Relaxed structures from a DFT study of these cases:
- an O vacancy with 2 N in place of 2 O beside it near the interface of Al2SiO5 on GaN(0001)
- an O vacancy near the interface of Al2SiO5 on GaN(0001)

They can include metastable forms and reference structures, such as a clean host or a free molecule. Learned potentials proposed many of the starting structures, and made any amorphous part.

A periodic cell (Al30Ga75H4N77O73Si15, charge +2), relaxed in r2SCAN:
274
Lattice="11.4785 0 0 -0.4415 11.47 0 0.5053 -0.5656 23.5528" pbc="T T T"
N 3.585 0.923 0.002
N 0.473 1.651 0
N 2.778 3.931 0.03
N 4.965 6.275 0.017
N 7.219 8.58 0.047
N 0.979 10.135 0.031
N 9.365 10.865 0.045
N 8.098 5.549 0.065
N 10.273 7.844 0.065
Ga 8.453 0.732 0.428
Ga 5.379 1.449 0.515
Ga 10.691 2.972 0.618
Ga 7.662 3.734 0.577
Ga 1.446 5.275 0.644
Ga 9.899 6.009 0.632
Ga 3.615 7.536 0.585
Ga 5.851 9.826 0.586
Ga 2.792 10.557 0.619
Ga 2.233 2.179 0.672
Ga 4.501 4.549 0.685
Ga 6.708 6.816 0.662
Ga 0.57 8.332 0.685
Ga 8.921 9.08 0.721
Ga -0.348 11.383 0.703
N 8.476 0.71 2.433
N 5.406 1.463 2.472
N 7.618 3.746 2.514
N 5.858 9.889 2.541
N 2.305 2.207 2.595
N 10.697 2.984 2.566
N 4.528 4.507 2.602
N 1.454 5.283 2.583
N 9.846 6.042 2.575
N 6.737 6.807 2.603
N 3.635 7.566 2.564
N 0.572 8.341 2.609
N 8.954 9.108 2.636
N 2.765 10.633 2.564
N -0.338 11.392 2.62
Ga 6.733 0.201 3.173
Ga 3.653 0.941 3.212
Ga 0.54 1.713 3.248
Ga 8.93 2.468 3.187
Ga 5.859 3.234 3.198
Ga 2.765 3.995 3.243
Ga 11.159 4.766 3.227
Ga 8.069 5.535 3.213
Ga 4.966 6.305 3.233
Ga 10.284 7.826 3.25
Ga 7.168 8.599 3.226
Ga 4.088 9.355 3.202
Ga 1.009 10.13 3.248
Ga 9.354 10.916 3.213
Ga 1.897 7.065 3.253
N 6.737 0.209 5.135
N 8.944 2.491 5.141
N 5.866 3.256 5.146
N 3.658 0.963 5.165
N 0.564 1.728 5.19
N 2.778 4.011 5.189
N 11.168 4.78 5.172
N 8.074 5.541 5.161
N 4.979 6.305 5.182
N 1.896 7.077 5.194
N 10.29 7.842 5.191
N 7.174 8.604 5.171
N 4.088 9.372 5.158
N 1.013 10.148 5.188
N 9.38 10.924 5.161
Ga 11.598 -0.057 5.82
Ga 8.497 0.721 5.812
Ga 5.417 1.488 5.811
Ga 2.334 2.232 5.839
Ga 10.71 3 5.809
Ga 7.624 3.764 5.813
Ga 4.547 4.524 5.837
Ga 1.457 5.29 5.823
Ga 9.836 6.052 5.815
Ga 6.747 6.812 5.82
Ga 3.669 7.589 5.828
Ga 0.584 8.365 5.832
Ga 8.946 9.126 5.785
Ga 5.851 9.887 5.796
Ga 2.781 10.652 5.836
N 8.96 9.133 7.725
N 5.851 9.888 7.745
N 11.609 -0.045 7.778
N 8.506 0.735 7.766
N 5.414 1.519 7.761
N 2.336 2.246 7.804
N 10.723 3.013 7.762
N 7.63 3.777 7.765
N 4.557 4.531 7.801
N 1.47 5.304 7.769
N 9.848 6.063 7.767
N 6.759 6.812 7.776
N 3.684 7.591 7.774
N 0.608 8.396 7.782
N 2.789 10.671 7.801
Ga 10.303 7.872 8.344
Ga 6.712 0.214 8.351
Ga 0.558 1.741 8.411
Ga 8.957 2.533 8.418
Ga 2.789 4.039 8.436
Ga 11.187 4.794 8.387
Ga 8.084 5.541 8.436
Ga 4.993 6.317 8.448
Ga 1.922 7.089 8.407
Ga 7.197 8.615 8.366
Ga 4.095 9.368 8.443
Ga 9.392 10.908 8.374
Ga 3.678 0.984 8.451
Ga 5.893 3.278 8.483
Ga 1.027 10.187 8.458
N 6.685 0.226 10.279
N 11.206 4.803 10.346
N 1.931 7.098 10.341
N 10.34 7.894 10.27
N 7.205 8.619 10.298
N 9.373 10.919 10.328
N 3.684 1.01 10.427
N 0.548 1.755 10.389
N 8.972 2.553 10.379
N 2.785 4.055 10.412
N 8.124 5.552 10.412
N 5.005 6.311 10.421
N 4.086 9.36 10.401
N 5.923 3.298 10.465
N 1.024 10.243 10.476
Ga 8.458 0.743 10.781
Ga 9.913 6.131 10.848
Ga 0.614 8.391 10.907
Ga 5.88 9.898 10.913
Ga 11.524 -0.007 11.01
Ga 2.316 2.266 10.961
Ga 10.723 3.052 10.99
Ga 1.47 5.35 11.005
Ga 6.777 6.852 10.95
Ga 8.966 9.106 10.975
Ga 5.461 1.503 11.058
Ga 4.559 4.545 11.066
Ga 3.675 7.583 11.113
Ga 2.851 10.683 11.107
Ga 7.684 3.809 11.262
H 9.159 8.974 12.486
O 8.172 0.743 12.599
O 0.952 8.309 12.711
O 5.943 9.89 12.698
O 10.079 6.134 12.75
O 7.027 6.75 12.79
O 11.062 0.443 12.925
O 2.219 2.16 12.861
O 11.108 3.243 12.909
O 4.24 4.197 12.941
O 1.234 5.486 12.904
O 3.627 7.193 12.902
O 3.357 10.864 12.888
O 5.527 1.742 12.984
N 7.752 3.558 13.188
Al 0.556 1.859 13.576
Al 3.933 2.354 13.644
Al 11.128 4.91 13.552
Al 8.532 6.18 13.569
Al 9.427 0.143 13.655
Al 7.276 1.849 13.678
Al 2.246 6.672 13.777
N 8.531 4.439 14.114
Si 0.589 8.941 14.133
O 8.118 10.112 14.135
Si 6.431 10.058 14.177
O 1.325 10.376 14.326
Al 6.394 7.213 14.429
Si 2.826 11.016 14.373
Si 4.407 4.833 14.461
O 10.553 9.087 14.533
O 3.314 1.126 14.843
O 8.223 7.382 14.832
O 8.826 1.204 14.925
O 5.641 5.729 14.873
O 1.237 7.633 15.006
O 5.959 8.763 15.027
O 6.393 -0.133 15.06
O 3.048 5.57 15.064
O 4.276 3.34 15.182
Al 8.969 8.927 15.168
O 0.307 1.773 15.34
O 11.34 5.132 15.358
Si 8.49 4.207 15.795
O 3.482 10.354 15.764
O 7.07 3.34 16.082
Al 0.307 6.662 16.231
O 9.688 3.173 16.373
O 1.864 3.467 16.45
Al 3.39 2.27 16.535
Al 11.537 3.636 16.509
Al 9.341 1.428 16.588
O 8.717 5.553 16.604
O 8.786 9.823 16.625
Al 5.085 10.984 16.6
Al 0.779 0.693 16.657
O 0.628 10.41 16.723
O 5.206 1.396 16.811
Al 2.812 4.943 16.879
Si 6.512 2.28 17.141
O 10.981 7.911 17.161
O 2.433 0.886 17.3
Al 2.469 10.545 17.309
O 1.469 6.062 17.367
O 7.773 1.285 17.512
O 10.75 0.857 17.598
O 3.804 6.336 17.655
O 3.876 3.617 17.843
Si 0.204 9.216 17.784
O 6.357 9.992 17.794
O 6.477 6.248 17.882
O 1.86 8.875 18.016
Si 8.008 9.618 18.014
Al 8.212 6.356 18.102
O 4.023 10.657 18.147
O 11.252 3.904 18.262
Al 2.387 7.21 18.41
O 8.225 8.101 18.523
Si 5.124 6.574 18.602
O 6.372 2.831 18.712
O 11.077 9.985 19.031
O 8.492 10.844 18.973
Al 5.146 9.75 19.112
Al 10.534 -0.063 19.208
Al 4.925 3.723 19.234
O 9 5.172 19.181
O 4.728 8.044 19.177
O 9.25 2.422 19.339
Si 9.993 3.931 19.253
Al 7.664 1.622 19.385
O 4.998 5.39 19.771
O 2.078 6.91 20.025
O 6.874 0.323 20.234
O 10.733 0.845 20.826
O 10.51 3.721 20.888
O 5.291 9.893 20.928
O 4.811 2.94 20.975
O 1.756 -0.416 21.223
O 7.722 2.331 21.18
O 1.578 2.517 21.28
O 2.365 4.727 21.321
O 9.373 7.255 21.302
O 6.285 7.467 21.327
O 7.911 9.764 21.325
Al 9.567 2.202 21.352
O 0.189 8.648 21.441
O 2.885 8.99 21.364
Si 6.646 10.733 21.441
O 6.741 4.608 21.464
O 0.373 6.049 21.52
Si 2.343 6.376 21.521
Al 0.576 4.223 21.633
Al 5.57 5.895 21.602
O 3.978 6.707 21.623
Al 4.548 8.416 21.629
Al 0.869 0.965 21.671
Al 7.885 8.063 21.7
Si 6.414 3.099 21.782
Al 3.14 3.221 21.755
Si 1.488 9.573 21.807
Si 10.859 7.307 21.863
H 4.027 0.288 22.537
H 8.563 5.039 22.598
H 9.899 10.208 22.58
N 7.133 -0.36 23.219
N 9.474 1.954 23.304
N 2.292 6.506 23.427
N 6.312 2.704 23.454
N 11.709 4.147 23.508
N 4.618 8.749 23.53

A periodic cell (Al30Ga75H4N77O73Si15, charge +3, net moment 1 μB), relaxed in r2SCAN:
274
Lattice="11.4785 0 0 -0.4415 11.47 0 0.5053 -0.5656 23.5528" pbc="T T T"
N 3.585 0.927 0.006
N 0.472 1.653 0.007
N 2.774 3.934 0.041
N 4.963 6.277 0.022
N 0.979 10.138 0.033
N 8.096 5.551 0.071
N 10.271 7.845 0.067
N 7.219 8.58 0.054
N 9.365 10.866 0.052
Ga 8.454 0.733 0.432
Ga 5.38 1.449 0.516
Ga 10.692 2.975 0.624
Ga 7.663 3.736 0.585
Ga 1.442 5.279 0.649
Ga 9.897 6.012 0.637
Ga 3.613 7.541 0.587
Ga 5.852 9.828 0.592
Ga 2.79 10.561 0.622
Ga 2.232 2.18 0.678
Ga 4.498 4.551 0.691
Ga 6.707 6.818 0.668
Ga 0.568 8.336 0.687
Ga 8.922 9.081 0.728
Ga -0.348 11.384 0.708
N 8.477 0.711 2.439
N 5.407 1.463 2.476
N 7.62 3.746 2.522
N 5.859 9.89 2.547
N 2.304 2.207 2.602
N 10.697 2.985 2.574
N 4.528 4.507 2.608
N 1.452 5.285 2.588
N 9.846 6.043 2.582
N 6.739 6.808 2.61
N 3.635 7.568 2.568
N 0.571 8.343 2.612
N 8.954 9.109 2.644
N 2.764 10.634 2.569
N -0.339 11.393 2.626
Ga 6.736 0.202 3.176
Ga 3.654 0.942 3.212
Ga 8.931 2.468 3.193
Ga 5.86 3.234 3.199
Ga 2.764 3.996 3.243
Ga 11.158 4.767 3.232
Ga 8.07 5.535 3.217
Ga 4.967 6.306 3.233
Ga 7.169 8.6 3.231
Ga 4.089 9.357 3.202
Ga 9.354 10.917 3.218
Ga 0.539 1.712 3.253
Ga 1.895 7.067 3.253
Ga 10.284 7.826 3.254
Ga 1.008 10.131 3.251
N 6.742 0.21 5.143
N 3.659 0.963 5.168
N 0.562 1.727 5.199
N 8.946 2.488 5.153
N 5.869 3.254 5.152
N 2.778 4.01 5.193
N 11.168 4.779 5.183
N 8.077 5.537 5.17
N 4.981 6.305 5.184
N 1.896 7.078 5.197
N 10.291 7.84 5.199
N 7.177 8.603 5.18
N 4.091 9.374 5.16
N 1.012 10.148 5.195
N 9.38 10.923 5.171
Ga 11.597 -0.059 5.826
Ga 8.501 0.719 5.82
Ga 5.418 1.486 5.809
Ga 2.334 2.231 5.835
Ga 10.71 2.999 5.815
Ga 7.626 3.761 5.816
Ga 4.549 4.524 5.828
Ga 1.458 5.292 5.822
Ga 9.838 6.052 5.819
Ga 6.749 6.81 5.817
Ga 3.671 7.59 5.819
Ga 0.584 8.365 5.832
Ga 8.95 9.125 5.79
Ga 5.853 9.888 5.795
Ga 2.781 10.652 5.832
N 8.969 9.13 7.738
N 5.856 9.89 7.749
N 11.607 -0.048 7.793
N 8.513 0.732 7.787
N 5.415 1.515 7.766
N 2.335 2.243 7.806
N 10.722 3.011 7.778
N 7.633 3.771 7.781
N 4.56 4.529 7.797
N 1.473 5.305 7.774
N 9.849 6.06 7.781
N 6.764 6.806 7.78
N 3.69 7.592 7.768
N 0.609 8.394 7.789
N 2.788 10.671 7.801
Ga 6.715 0.216 8.353
Ga 3.677 0.981 8.445
Ga 0.56 1.738 8.411
Ga 8.96 2.528 8.427
Ga 2.793 4.035 8.42
Ga 11.191 4.793 8.386
Ga 8.086 5.537 8.435
Ga 4.993 6.316 8.434
Ga 1.931 7.094 8.397
Ga 10.309 7.866 8.354
Ga 7.201 8.611 8.355
Ga 4.096 9.369 8.429
Ga 9.394 10.901 8.391
Ga 5.887 3.274 8.47
Ga 1.029 10.184 8.457
N 6.688 0.232 10.29
N 1.952 7.107 10.335
N 10.352 7.875 10.291
N 7.209 8.61 10.288
N 3.681 1.01 10.426
N 0.547 1.753 10.399
N 8.977 2.546 10.418
N 2.793 4.049 10.401
N 11.22 4.802 10.358
N 8.125 5.534 10.437
N 5.006 6.31 10.411
N 4.089 9.366 10.389
N 9.372 10.906 10.364
N 5.91 3.292 10.468
N 1.026 10.238 10.486
Ga 8.455 0.728 10.808
Ga 9.919 6.113 10.862
Ga 6.772 6.851 10.937
Ga 0.63 8.386 10.911
Ga 5.883 9.892 10.88
Ga 11.532 -0.009 11.016
Ga 2.317 2.266 10.954
Ga 10.741 3.056 11
Ga 1.497 5.358 10.965
Ga 8.965 9.082 10.985
Ga 5.449 1.496 11.061
Ga 4.553 4.552 11.055
Ga 3.696 7.595 11.107
Ga 2.854 10.682 11.1
Ga 7.661 3.773 11.207
H 9.113 8.855 12.491
O 8.174 0.778 12.635
O 1.005 8.291 12.721
O 5.959 9.884 12.668
O 10.066 6.035 12.795
O 7.001 6.737 12.782
O 11.076 0.468 12.941
O 2.211 2.197 12.861
O 11.109 3.272 12.945
O 4.264 4.221 12.941
O 1.323 5.521 12.874
O 3.696 7.246 12.913
O 3.37 10.878 12.878
O 5.495 1.754 12.994
N 7.735 3.468 13.275
Al 11.276 4.944 13.53
Al 0.565 1.878 13.594
Al 3.909 2.386 13.645
Al 8.506 6.18 13.561
Al 9.453 0.167 13.669
Al 7.158 1.639 13.824
Al 2.292 6.741 13.762
N 8.289 4.398 14.107
Si 0.608 8.945 14.131
Si 6.466 10.082 14.13
O 8.144 10.118 14.098
O 1.332 10.386 14.312
Al 6.359 7.257 14.406
Si 2.83 11.036 14.357
Si 4.403 4.86 14.465
O 10.562 9.073 14.494
O 3.297 1.144 14.834
O 8.202 7.391 14.806
O 5.641 5.758 14.876
O 6.431 -0.038 14.958
O 8.832 1.164 14.972
O 1.259 7.648 15.013
O 5.972 8.83 15.026
O 3.049 5.601 15.056
Al 8.982 8.925 15.143
O 4.275 3.362 15.18
O 11.339 5.132 15.334
O 0.303 1.804 15.364
O 3.511 10.375 15.735
Si 8.424 4.167 15.832
O 7.017 3.314 16.108
Al 0.322 6.663 16.225
O 9.655 3.169 16.334
O 1.877 3.48 16.423
Al 3.379 2.28 16.534
Al 11.545 3.611 16.474
O 8.655 5.553 16.543
Al 9.333 1.413 16.632
O 8.791 9.839 16.587
Al 5.103 10.981 16.571
Al 0.777 0.695 16.672
O 0.633 10.414 16.706
O 5.199 1.375 16.79
Al 2.816 4.95 16.881
O 10.981 7.917 17.133
Si 6.481 2.259 17.183
O 2.435 0.889 17.295
Al 2.481 10.547 17.296
O 1.466 6.059 17.369
O 7.755 1.281 17.535
O 10.753 0.855 17.613
O 3.803 6.334 17.653
O 6.363 10.008 17.748
O 3.874 3.609 17.843
Si 0.211 9.216 17.767
O 6.47 6.215 17.886
O 1.867 8.874 17.991
Si 8.015 9.619 17.976
Al 8.202 6.352 18.077
O 4.036 10.653 18.123
O 11.247 3.87 18.22
Al 2.388 7.212 18.411
O 8.219 8.095 18.463
Si 5.123 6.568 18.605
O 6.344 2.819 18.737
O 11.089 9.978 19.019
O 8.502 10.82 18.953
O 9.024 5.171 19.124
Al 5.161 9.754 19.096
Al 10.536 -0.081 19.224
Si 10.005 3.922 19.233
O 4.746 8.049 19.151
O 9.243 2.428 19.321
Al 4.901 3.726 19.256
Al 7.657 1.643 19.414
O 4.981 5.393 19.777
O 2.08 6.917 20.025
O 6.898 0.319 20.236
O 10.724 0.847 20.828
O 10.516 3.724 20.867
O 5.3 9.893 20.915
O 4.804 2.943 20.988
O 1.743 -0.413 21.22
O 7.723 2.346 21.183
O 1.571 2.522 21.287
O 2.368 4.73 21.321
O 9.372 7.25 21.299
O 6.285 7.472 21.328
O 7.921 9.759 21.326
Al 9.57 2.209 21.362
O 0.189 8.649 21.442
O 2.887 9.007 21.36
Si 6.656 10.727 21.444
O 6.736 4.616 21.46
O 0.376 6.052 21.519
Si 2.342 6.38 21.523
Al 0.576 4.227 21.635
Al 5.565 5.904 21.611
O 3.975 6.721 21.624
Al 4.547 8.429 21.636
Al 0.864 0.969 21.678
Al 7.886 8.06 21.71
Si 6.411 3.109 21.791
Al 3.134 3.223 21.768
Si 1.486 9.578 21.808
Si 10.857 7.308 21.865
H 4.026 0.291 22.541
H 8.561 5.042 22.604
H 9.898 10.207 22.587
N 7.136 -0.36 23.22
N 9.475 1.959 23.308
N 2.29 6.509 23.43
N 6.312 2.708 23.46
N 11.704 4.149 23.509
N 4.618 8.755 23.534

A periodic cell (Al30Ga75H4N77O73Si15, charge -2), relaxed in r2SCAN:
274
Lattice="11.4785 0 0 -0.4415 11.47 0 0.5053 -0.5656 23.5528" pbc="T T T"
N 3.576 0.932 0.011
N 10.27 7.855 0.048
N 7.224 8.607 0.03
N 0.989 10.147 0.017
N 0.454 1.673 0.05
N 2.676 3.977 0.068
N 8.055 5.559 0.064
N 9.373 10.874 0.061
Ga 8.446 0.728 0.493
Ga 5.378 1.494 0.487
Ga 7.556 3.736 0.547
Ga 3.624 7.543 0.533
Ga 10.669 3.015 0.643
Ga 4.488 4.529 0.577
Ga 1.403 5.31 0.629
Ga 9.859 6.012 0.612
Ga 6.678 6.83 0.624
Ga 0.578 8.339 0.648
Ga 5.84 9.845 0.56
Ga 2.81 10.566 0.591
Ga 2.234 2.201 0.684
Ga 8.923 9.088 0.723
Ga -0.342 11.385 0.714
N 8.467 0.685 2.47
N 5.394 1.443 2.462
N 7.59 3.739 2.506
N 4.503 4.5 2.54
N 3.612 7.559 2.52
N 5.842 9.877 2.52
N 2.753 10.615 2.545
N 2.287 2.192 2.604
N 10.681 2.981 2.583
N 1.419 5.295 2.575
N 9.818 6.037 2.562
N 6.714 6.807 2.573
N 0.556 8.331 2.577
N 8.94 9.095 2.635
N -0.35 11.375 2.627
Ga 6.713 0.184 3.168
Ga 3.644 0.923 3.193
Ga 0.521 1.699 3.249
Ga 8.902 2.462 3.176
Ga 5.827 3.224 3.162
Ga 2.746 3.996 3.197
Ga 11.134 4.765 3.22
Ga 8.039 5.521 3.185
Ga 4.941 6.286 3.18
Ga 1.88 7.061 3.232
Ga 10.269 7.811 3.237
Ga 7.149 8.588 3.214
Ga 4.077 9.337 3.18
Ga 1.001 10.111 3.237
Ga 9.344 10.894 3.229
N 6.725 0.168 5.132
N 8.926 2.45 5.131
N 5.836 3.219 5.119
N 8.05 5.511 5.141
N 4.953 6.277 5.138
N 4.077 9.338 5.143
N 3.638 0.919 5.151
N 0.54 1.683 5.194
N 2.747 3.98 5.155
N 11.141 4.749 5.167
N 1.874 7.051 5.177
N 10.27 7.811 5.185
N 7.16 8.575 5.168
N 0.992 10.107 5.185
N 9.367 10.874 5.175
Ga 11.576 -0.104 5.834
Ga 8.487 0.677 5.803
Ga 5.399 1.444 5.783
Ga 2.316 2.195 5.809
Ga 10.687 2.963 5.794
Ga 7.6 3.723 5.773
Ga 4.518 4.495 5.781
Ga 1.433 5.26 5.796
Ga 9.812 6.021 5.799
Ga 6.717 6.78 5.787
Ga 3.649 7.555 5.799
Ga 0.558 8.327 5.832
Ga 8.929 9.084 5.807
Ga 5.835 9.854 5.797
Ga 2.762 10.608 5.821
N 5.397 1.448 7.735
N 10.701 2.956 7.747
N 7.607 3.711 7.722
N 4.517 4.492 7.739
N 1.44 5.258 7.749
N 6.719 6.764 7.746
N 3.654 7.544 7.75
N 11.572 -0.119 7.805
N 8.508 0.667 7.759
N 2.315 2.182 7.782
N 9.821 6.013 7.754
N 0.573 8.334 7.792
N 8.937 9.07 7.767
N 5.836 9.845 7.759
N 2.758 10.598 7.792
Ga 6.726 0.179 8.352
Ga 3.659 0.907 8.412
Ga 0.533 1.674 8.391
Ga 8.933 2.462 8.399
Ga 5.848 3.231 8.394
Ga 2.762 3.982 8.382
Ga 11.156 4.735 8.361
Ga 8.046 5.48 8.37
Ga 4.954 6.263 8.408
Ga 1.901 7.038 8.393
Ga 10.28 7.8 8.379
Ga 7.164 8.55 8.373
Ga 4.076 9.308 8.432
Ga 9.357 10.842 8.44
Ga 1.001 10.117 8.474
N 6.73 0.201 10.286
N 8.963 2.461 10.344
N 5.837 3.245 10.333
N 11.174 4.723 10.326
N 8.065 5.467 10.314
N 1.919 7.024 10.338
N 10.325 7.775 10.331
N 7.154 8.523 10.323
N 3.67 0.896 10.394
N 0.528 1.657 10.365
N 2.749 3.98 10.358
N 4.952 6.241 10.379
N 4.082 9.271 10.396
N 9.329 10.807 10.444
N 1.003 10.139 10.502
Ga 9.827 5.995 10.845
Ga 2.31 2.178 10.872
Ga 1.443 5.267 10.942
Ga 6.731 6.73 10.912
Ga 0.607 8.294 10.944
Ga 5.861 9.857 10.879
Ga 8.467 0.694 10.953
Ga 5.435 1.458 10.956
Ga 10.708 2.959 10.955
Ga 4.513 4.477 11.008
Ga 8.92 8.969 11.026
Ga 11.514 -0.099 11.052
Ga 3.659 7.497 11.13
Ga 2.836 10.579 11.106
Ga 7.608 3.721 11.181
H 8.944 8.494 12.493
O 5.994 10.289 12.606
O 2.275 2.1 12.75
O 9.798 5.653 12.733
O 6.831 6.364 12.748
O 8.397 1.071 12.84
O 1.049 8.168 12.768
O 11.156 0.353 12.922
O 5.513 1.818 12.859
O 11.107 3.114 12.887
O 4.195 4.192 12.899
O 1.184 5.428 12.859
O 3.594 7.056 12.933
O 3.331 10.515 12.886
Al 7.213 2.342 13.313
Al 0.663 1.768 13.511
Al 11.154 4.78 13.462
Al 3.903 2.268 13.576
Al 8.241 5.585 13.567
Al 2.122 6.661 13.759
Al 9.579 0.197 13.865
O 8.198 10.118 13.94
Si 6.524 10.126 14.068
Si 0.599 8.818 14.183
Al 6.351 7.079 14.348
Si 4.253 4.827 14.418
O 10.534 8.969 14.385
Si 2.934 10.832 14.389
O 1.44 10.147 14.517
O 3.507 0.941 14.68
O 8.184 7.069 14.652
O 6.055 8.715 14.697
Al 8.891 8.691 14.791
N 8.373 4.285 14.913
O 5.485 5.691 14.914
N 7.566 3.023 14.99
O 6.61 -0.164 15.092
O 4.121 3.296 15.087
O 2.886 5.49 15.083
O 1.084 7.479 15.065
O 0.838 1.739 15.183
O 10.993 5.209 15.211
O 9.773 0.738 15.456
O 3.682 10.337 15.829
Si 9.597 4.674 16.018
Al 11.497 6.731 16.422
O 8.698 9.296 16.361
Si 6.889 2.647 16.512
Al 5.754 -0.307 16.596
Al 1.197 1.003 16.641
O 5.542 1.637 16.62
Al 3.867 2.368 16.626
O 10.039 3.335 16.877
Al 2.711 5.009 16.94
O 9.633 6.075 16.945
O 0.869 10.726 16.914
Al 9.551 1.352 16.995
O 1.632 3.567 17.013
O 2.854 1.074 17.293
O 6.7 4.006 17.316
O 11.187 8.23 17.29
O 1.409 6.191 17.395
Al 2.754 10.7 17.37
O 7.849 1.67 17.491
O 4.02 3.863 17.656
O 3.85 6.601 17.654
O 6.677 6.821 17.664
O 6.589 10.168 17.683
Al 11.62 3.305 17.777
Si 8.198 9.727 17.776
O 11.344 1.437 17.921
Si 0.445 9.484 17.898
O 2.076 9.082 18.117
O 9.41 -0.259 18.202
Al 8.376 6.739 18.203
O 4.317 10.929 18.169
Al 2.384 7.332 18.404
Si 5.287 6.917 18.462
Al 5.53 4.089 18.597
O 8.454 8.456 18.753
O 11.235 4.193 19.206
O 4.969 8.349 19.167
Al 5.496 10.087 19.166
O 11.264 10.186 19.162
Al 10.783 0.148 19.252
O 8.747 5.359 19.3
Al 7.521 1.746 19.364
O 9.121 2.598 19.48
O 5.351 5.613 19.503
O 6.134 2.774 19.592
Si 9.682 4.149 19.715
O 7.135 0.067 19.908
O 2.047 6.986 20.016
O 10.661 0.914 20.883
O 5.359 10.03 21.026
O 1.706 -0.354 21.272
O 7.618 1.968 21.32
O 1.377 2.587 21.286
O 10.064 3.85 21.326
O 2.316 4.739 21.268
O 9.38 7.315 21.277
O 6.34 7.507 21.303
O 2.919 9.088 21.319
O 8.038 9.843 21.308
O 4.568 2.599 21.394
O 6.641 4.467 21.439
O 0.274 6.043 21.449
O 0.223 8.661 21.432
Si 6.763 10.807 21.449
Al 9.398 2.152 21.529
Si 6.196 2.921 21.519
Al 5.644 5.89 21.491
Si 2.399 6.369 21.465
O 4.032 6.712 21.457
Al 4.589 8.47 21.533
Al 0.43 4.252 21.566
Al 7.916 8.134 21.697
Al 0.804 1.009 21.759
Al 3.018 3.215 21.782
Si 1.506 9.613 21.8
Si 10.862 7.332 21.851
H 4.032 0.37 22.543
H 8.534 5.008 22.597
H 9.885 10.228 22.595
N 7.17 -0.336 23.215
N 2.303 6.535 23.337
N 9.45 1.937 23.412
N 6.29 2.701 23.397
N 11.68 4.182 23.498
N 5.459 5.727 23.497
N 4.62 8.748 23.472
